Calculated properties

1. surface reaction H2* + F* → HF* + H* on the Si-terminated Mo3Si(110) surface: harmonic transition-state theory on rev-vdW-DF2 (remark: this method missed its lab check on barriers) base-10 logarithm of the per-site forward rate constant in s⁻¹ at 200 °C and unit coverages 0.5, base-10 logarithm of the per-site forward rate constant in s⁻¹ at 300 °C and unit coverages 2.6, base-10 logarithm of the per-site forward rate constant in s⁻¹ at 400 °C and unit coverages 4.1, log10 of the site-normalized backward rate constant in s⁻¹ at unit coverages, 300 °C 12.8
2. the reaction Rh(CO)2* → Rh(CO)* + CO* on Al/Rh-terminated RhAl(110): harmonic transition-state theory on RPBE//rev-vdW-DF2 log10 of the forward rate coefficient in s⁻¹ at 200 °C 6.7, log10 of the forward rate coefficient in s⁻¹ at 300 °C 7.8, log10 of the forward rate coefficient in s⁻¹ at 400 °C 8.6, log10 of the site-normalized backward rate constant in s⁻¹ at unit coverages, 300 °C 8.6
3. reaction Ni(iPr-dad)2* → Ni(iPr-dad)* + iPr-dad* on Al/Ni-terminated NiAl(110), iPr-dad: 1,4-diisopropyl-1,4-diazabutadiene: harmonic transition-state theory on optB88-vdW//rev-vdW-DF2 (remark: the same calculation in rev-vdW-DF2 missed its lab check on barriers; DFT didn't follow the whole path) log10 of the forward rate coefficient in s⁻¹ at 200 °C 5.6, log10 of the forward rate coefficient in s⁻¹ at 300 °C 6.8, log10 of the forward rate coefficient in s⁻¹ at 400 °C 7.6, log10 of the site-normalized backward rate constant in s⁻¹ at unit coverages, 300 °C -6.6, log10 γ at 300 °C, γ = reaction probability per gas-surface collision -0.3
4. the reaction SiHOH* → OH* + SiH* on Mo(110): harmonic transition-state theory on RPBE//rev-vdW-DF2 log10 of the forward rate coefficient in s⁻¹ at 200 °C 2.7, log10 of the forward rate coefficient in s⁻¹ at 300 °C 4.3, log10 of the forward rate coefficient in s⁻¹ at 400 °C 5.5, log10 of the site-normalized backward rate constant in s⁻¹ at unit coverages, 300 °C 4.7
5. step in which adsorbed C2H4 and adsorbed O react to give adsorbed CH2CH and adsorbed OH on W(110): harmonic transition-state theory on RPBE//rev-vdW-DF2 base-10 logarithm of the per-site forward rate constant in s⁻¹ at 200 °C and unit coverages -1.4, base-10 logarithm of the per-site forward rate constant in s⁻¹ at 300 °C and unit coverages 1.1, base-10 logarithm of the per-site forward rate constant in s⁻¹ at 400 °C and unit coverages 3.0, log10 of the site-normalized backward rate constant in s⁻¹ at unit coverages, 300 °C 6.8
6. cyclo[CH(SiI2)CHCHCHCH]* → cyclo[CH(SiI)CHCHCHCH]* + I* on Ni-terminated δ-Ni2Si(100) (axes b < a < c): harmonic transition-state theory on rev-vdW-DF2 (remark: this method missed its lab check on barriers) log10 of the forward rate coefficient in s⁻¹ at 200 °C 11.6, log10 of the forward rate coefficient in s⁻¹ at 300 °C 11.7, log10 of the forward rate coefficient in s⁻¹ at 400 °C 11.8, log10 of the site-normalized backward rate constant in s⁻¹ at unit coverages, 300 °C 8.9
7. splitting of surface-bound Ta(HBr)(NH) into surface-bound Ta(NH) and HBr on the nitrogen-terminated (10-11) face of the epsilon phase of TaN: harmonic transition-state theory on optB88-vdW//rev-vdW-DF2 (remark: the same calculation in rev-vdW-DF2 missed its lab check on barriers) log10 of the forward rate coefficient in s⁻¹ at 200 °C 11.2, log10 of the forward rate coefficient in s⁻¹ at 300 °C 11.5, log10 of the forward rate coefficient in s⁻¹ at 400 °C 11.7, log10 of the site-normalized backward rate constant in s⁻¹ at unit coverages, 300 °C 9.5
8. reaction W((CH3)3CN)(N(CH3)2)* → W(N(CH3)2)* + (CH3)3CN* on Si-terminated tetragonal WSi2(112): harmonic transition-state theory on optB88-vdW//rev-vdW-DF2 (remark: the same calculation in rev-vdW-DF2 missed its lab check on barriers) log10 of the forward rate coefficient in s⁻¹ at 200 °C -4.8, log10 of the forward rate coefficient in s⁻¹ at 300 °C -1.8, log10 of the forward rate coefficient in s⁻¹ at 400 °C 0.3, log10 of the site-normalized backward rate constant in s⁻¹ at unit coverages, 300 °C -0.2
9. acac* → CH3C(O)CHC(CH2)O* + H* on Al/Sc-terminated Al3Sc(111), acac: acetylacetonate: harmonic transition-state theory on optB88-vdW//rev-vdW-DF2 (remark: the same calculation in rev-vdW-DF2 missed its lab check on barriers) log10 of the forward rate coefficient in s⁻¹ at 200 °C 5.5, log10 of the forward rate coefficient in s⁻¹ at 300 °C 6.7, log10 of the forward rate coefficient in s⁻¹ at 400 °C 7.5, log10 of the site-normalized backward rate constant in s⁻¹ at unit coverages, 300 °C 5.0
10. surface reaction Ru(acac)2(ads) → Ru(acac)(ads) + acac(ads) on Ru(10-15), acac: acetylacetonate: harmonic transition-state theory on RPBE//rev-vdW-DF2 (remark: the barrier may be too low, as DFT didn't follow the whole path) log10 of the forward rate coefficient in s⁻¹ at 200 °C 10.3, log10 of the forward rate coefficient in s⁻¹ at 300 °C 10.7, log10 of the forward rate coefficient in s⁻¹ at 400 °C 10.9, log10 of the site-normalized backward rate constant in s⁻¹ at unit coverages, 300 °C 4.1
11. NHNH* → NHN* + H* on Ir(211): harmonic transition-state theory on optB88-vdW//rev-vdW-DF2 (remark: the same calculation in rev-vdW-DF2 missed its lab check on barriers) log10 of the forward rate coefficient in s⁻¹ at 200 °C 2.0, log10 of the forward rate coefficient in s⁻¹ at 300 °C 4.0, log10 of the forward rate coefficient in s⁻¹ at 400 °C 5.4, log10 of the site-normalized backward rate constant in s⁻¹ at unit coverages, 300 °C 1.7, log10 γ at 300 °C, γ = reaction probability per gas-surface collision 0.0
12. loss of one H atom from adsorbed CH2CCCHCHCH to the Al/Ir-terminated IrAl(110) surface, leaving CH2CCCHCHC* and H*: harmonic transition-state theory on RPBE//rev-vdW-DF2 log10 of the forward rate coefficient in s⁻¹ at 200 °C 5.5, log10 of the forward rate coefficient in s⁻¹ at 300 °C 6.9, log10 of the forward rate coefficient in s⁻¹ at 400 °C 7.9, log10 of the site-normalized backward rate constant in s⁻¹ at unit coverages, 300 °C 6.6